DFT results

formula & system & functional & remark & result \\
\hline
isolated Mn⁰–Os⁰ atom pair & lowest electronic state found, classical scattering by the repulsive part of the potential, Mn striking Os at rest, by laboratory energy & scalar-relativistic r2SCAN & not checked against measurements & −(1/N)(dE/dx)_n at E = 129 eV 175 eV Å²; −(1/N)(dE/dx)_n at E = 387 eV 352 eV Å²; −(1/N)(dE/dx)_n at E = 1289 eV 692 eV Å²; −(1/N)(dE/dx)_n at E = 3866 eV 1150 eV Å² \\
isolated Na⁰–Te⁰ atom pair & lowest electronic state found, classical scattering by the repulsive part of the potential, Na striking Te at rest, by laboratory energy & scalar-relativistic r2SCAN & not checked against measurements; the basis may hold a barely bound electron too tightly & −(1/N)(dE/dx)_n at E = 3541 eV 471 eV Å² \\
isolated Mn⁰–Zr⁰ atom pair & lowest electronic state found, classical scattering by the repulsive part of the potential, Mn striking Zr at rest, by laboratory energy & scalar-relativistic r2SCAN & not checked against measurements & −(1/N)(dE/dx)_n at E = 160 eV 266 eV Å²; −(1/N)(dE/dx)_n at E = 481 eV 524 eV Å²; −(1/N)(dE/dx)_n at E = 1602 eV 1000 eV Å²; −(1/N)(dE/dx)_n at E = 4807 eV 1550 eV Å² \\
isolated Mo⁰–Te⁰ atom pair & lowest electronic state found, classical scattering by the repulsive part of the potential, Mo striking Te at rest, by laboratory energy & scalar-relativistic r2SCAN & not checked against measurements & −(1/N)(dE/dx)_n at E = 175 eV 478 eV Å²; −(1/N)(dE/dx)_n at E = 526 eV 900 eV Å²; −(1/N)(dE/dx)_n at E = 1752 eV 1640 eV Å²; −(1/N)(dE/dx)_n at E = 5256 eV 2670 eV Å² \\
an isolated pair of neutral N and Ge atoms & lowest electronic state found, classical scattering by the repulsive part of the potential, N striking Ge at rest, by laboratory energy & scalar-relativistic r2SCAN & not checked against measurements & −(1/N)(dE/dx)_n at E = 119 eV 74.6 eV Å²; −(1/N)(dE/dx)_n at E = 358 eV 125 eV Å²; −(1/N)(dE/dx)_n at E = 1193 eV 196 eV Å²; −(1/N)(dE/dx)_n at E = 3579 eV 258 eV Å² \\
isolated Sb⁰–Pb⁰ atom pair & lowest electronic state found, classical scattering by the repulsive part of the potential, Pb striking Sb at rest, by laboratory energy & scalar-relativistic r2SCAN & not checked against measurements & −(1/N)(dE/dx)_n at E = 270 eV 753 eV Å²; −(1/N)(dE/dx)_n at E = 811 eV 1500 eV Å²; −(1/N)(dE/dx)_n at E = 2702 eV 2930 eV Å²; −(1/N)(dE/dx)_n at E = 8105 eV 4900 eV Å² \\
isolated O⁰–Mg⁰ atom pair & lowest electronic state found, classical scattering by the repulsive part of the potential, O striking Mg at rest, by laboratory energy & scalar-relativistic r2SCAN & not checked against measurements & −(1/N)(dE/dx)_n at E = 166 eV 147 eV Å²; −(1/N)(dE/dx)_n at E = 497 eV 221 eV Å²; −(1/N)(dE/dx)_n at E = 1658 eV 319 eV Å²; −(1/N)(dE/dx)_n at E = 4975 eV 363 eV Å² \\
isolated Te⁰–Os⁰ atom pair & lowest electronic state found, classical scattering by the repulsive part of the potential, Te striking Os at rest, by laboratory energy & scalar-relativistic r2SCAN & not checked against measurements & −(1/N)(dE/dx)_n at E = 167 eV 457 eV Å²; −(1/N)(dE/dx)_n at E = 501 eV 904 eV Å²; −(1/N)(dE/dx)_n at E = 1671 eV 1740 eV Å²; −(1/N)(dE/dx)_n at E = 5012 eV 2930 eV Å² \\